{"formula": "a-InGaZnO4 (cooling rate 270 K/ps)", "case": "O atom (bonded to 1 In, 1 Ga and 1 Zn; 3.10 Å from the defect) at interstitial H (charge -1; as H on metal; nearest metals In at 1.8 Å, Zn at 2.0 Å, Zn at 2.5 Å, Ga at 3.2 Å and Zn at 3.2 Å)", "xc": "DFT (r2SCAN)", "remark": "such values missed their lab check; a learned potential made the glass; usually not the lowest form at this charge; includes a lasting rearrangement of the glass", "oxygen-17 quadrupolar coupling C_Q [MHz]": 4.95, "quadrupolar asymmetry parameter ηQ": 0.53}